Computed values

1. AgSnGaF6 (space group P3), +3% equibiaxial strain in (0001), other strain components zero: r²SCAN energy relative to the unstrained cell 8.358 meV/atom, mean in-plane stress, positive in tension 3.043 GPa
2. Mg2Zn3Te5 (space group I-4m2), ε_[110] = +1.5%, uniaxial: LDA energy relative to the unstrained cell 0.671 meV/atom, uniaxial stress, positive in tension 0.503 GPa